Compound, Symmetry, Method, Incompressibility [GPa]
Al5 As3 Ga3 Sb5, R3m, r2SCAN, 60